ordered Sn0.5Si0.25Ge0.25O2 [Immm] by hybrid DFT (HSE06) (remark: doubtful: it includes the strain energy of another functional's geometry) => E_mix (ref. SnSiO4 and SnGeO4, both Cmmm) 3.315 meV per atom